Compound; Space group; Theory; Result
monoclinic Ag3Cu2In4; C2/m; r2SCAN meta-GGA; "n(Cu 3d) per atom summed over filled states 9.8; occupied Cu 3d band center relative to the Fermi level -3.29 eV; n(Ag 4d) per atom summed over filled states 9.8; occupied Ag 4d band center relative to the Fermi level -5.24 eV; n(In 5s) per atom summed over filled states 1.3; occupied In 5s band center relative to the Fermi level -5.65 eV"
La2Ni4GaGe3; P-4m2; r2SCAN meta-GGA; Ge 4p partial density of states at the Fermi level per eV per Ge atom 0.48
V6Fe7; R-3m; r2SCAN meta-GGA; formation enthalpy 0.0 eV per atom
hexagonal Co12P7Sc2; P-6; r2SCAN with spin–orbit coupling; "magnetocrystalline anisotropy constant 0.20 MJ/m³; anisotropy energy E_ani 0.098 meV per magnetic atom; anisotropy field 1.7 T; κ (magnetic hardness) 1.66; upper bound on (BH)_max 18 kJ/m³; spin-only saturation magnetization μ₀M_s 0.30 T"
orthorhombic F6O9Si2TiY4; Cmcm; r2SCAN meta-GGA; "n(O 2p) per atom summed over filled states 5.0; barycentre of the filled part of the O 2p band referenced to the valence band edge E_v -2.28 eV; n(F 2p) per atom summed over filled states 5.6; barycentre of the filled part of the F 2p band referenced to the valence band edge E_v -3.47 eV"
trigonal Ba2Cr2F11Y; P3_2; r2SCAN+U; "n(F 2p) per atom summed over filled states 5.6; barycentre of the filled part of the F 2p band referenced to the valence band edge E_v -5.32 eV"
orthorhombic In5Pt2Sr; Immm; r2SCAN meta-GGA; "unscreened plasma energy of the conduction electrons 4.69 eV; smallest eigenvalue of the unscreened plasma frequency tensor 4.25 eV; energy of the lowest-lying plasmon 12.11 eV; −Re(ε)/Im(ε) at a wavelength of 633 nm 0.46; opaque-surface solar absorptance α_sol 36 %; luminous transmittance T_lum for a 10 nm thin film 22 %"
triclinic C14H26Cu2N4O10; P-1; r2SCAN+rVV10; "44 component of the elastic stiffness tensor in Voigt notation 18.7 GPa; 55 component of the elastic stiffness tensor in Voigt notation 18.0 GPa; 66 component of the elastic stiffness tensor in Voigt notation 8.6 GPa; 14 component of the elastic stiffness tensor in Voigt notation 0.9 GPa; 15 component of the elastic stiffness tensor in Voigt notation 6.7 GPa; 16 component of the elastic stiffness tensor in Voigt notation -1.8 GPa"